Computed values

At the DFT-PBEsol level, cubic Pd2Si in Fm-3m, no. 225 shows a mean density of states in a window of roughly ±0.2 eV centred on E_F of 0.579 states/eV per atom and a mean Fermi velocity ⟨v_F⟩ of 5.601 10⁵ m/s. According to RPBE, cubic BaTaO3 in Pm-3m, no. 221 has a mean density of states in a window of roughly ±0.2 eV centred on E_F of 0.253 states/eV per atom. According to DFT-PBEsol, monoclinic Ta2W3 in C2/m, no. 12 has a mean density of states in a window of roughly ±0.2 eV centred on E_F of 0.521 states/eV per atom. According to r2SCAN+rVV10, hexagonal BiI in P6_3/mmc, no. 194 has a mean density of states in a window of roughly ±0.2 eV centred on E_F of 1.067 states/eV per atom, a mean Fermi velocity ⟨v_F⟩ of 4.910 10⁵ m/s and a ΔE (vs. C2/m phase) of 855.3 meV atom⁻¹. According to DFT-PBEsol, orthorhombic Ni2AlAs in Pmc2_1, no. 26 (+3% biaxial strain in the (100) plane, other dimensions held) has a mean density of states in a window of roughly ±0.2 eV centred on E_F of 0.391 states/eV per atom, an energy relative to the unstrained structure of 20.50 meV atom⁻¹ and a mean biaxial stress (tension positive) of 8.005 GPa. According to PBE+D3(BJ), cubic LiMg2Zn in Fm-3m, no. 225 (on the lattice of LiMg2Hg) has a mean density of states in a window of roughly ±0.2 eV centred on E_F of 0.260 states/eV per atom and a mean Fermi velocity ⟨v_F⟩ of 10.90 10⁵ m/s. According to DFT-r2SCAN, CuS in P63mc has a mean density of states in a window of roughly ±0.2 eV centred on E_F of 0.758 states/eV per atom and a mean Fermi velocity ⟨v_F⟩ of 4.383 10⁵ m/s. At the DFT (LDA) level, tetragonal PtCuAl4 in I422, no. 97 (remark: doubtful) shows a mean density of states in a window of roughly ±0.2 eV centred on E_F of 0.394 states/eV per atom. According to DFT (LDA), PdNiGe2 in P21/m (-2.25% uniaxial strain along [010], other dimensions held) has a mean density of states in a window of roughly ±0.2 eV centred on E_F of 0.347 states/eV per atom. At the rSCAN level, orthorhombic CoNiAl2 in Cmmm, no. 65 (+1% biaxial strain in the (001) plane) shows a mean density of states in a window of roughly ±0.2 eV centred on E_F of 0.554 states/eV per atom. According to DFT (LDA), monoclinic CuCo2BiO4 in C2/m, no. 12 (at 15 GPa) (remark: doubtful) has a mean density of states in a window of roughly ±0.2 eV centred on E_F of 0.306 states/eV per atom. According to DFT-r2SCAN, tetragonal InNi3 in I4/mmm, no. 139 (remark: doubtful) has a mean density of states in a window of roughly ±0.2 eV centred on E_F of 1.050 states/eV per atom. At the DFT-PBEsol level, rhombohedral La2Au4ZnGe in R-3m, no. 166 shows a mean density of states in a window of roughly ±0.2 eV centred on E_F of 0.442 states/eV per atom. At the DFT-r2SCAN level, hexagonal Zn3GaPAs2 in P-6m2, no. 187 shows a mean density of states in a window of roughly ±0.2 eV centred on E_F of 0.488 states/eV per atom. According to DFT-r2SCAN, cubic Sc3YN in Pm-3m, no. 221 (on the lattice of Sc3InN) has a mean density of states in a window of roughly ±0.2 eV centred on E_F of 1.471 states/eV per atom. At the DFT (LDA) level, tetragonal ScBN2 in P4/mmm, no. 123 shows a mean density of states in a window of roughly ±0.2 eV centred on E_F of 0.168 states/eV per atom, a mean Fermi velocity ⟨v_F⟩ of 4.602 10⁵ m/s, an arithmetic mean of the Voigt and Reuss shear moduli of 141.0 GPa, an E_VRH of 351.1 GPa, a c11 of 491.8 GPa and a c12 of 56.46 GPa.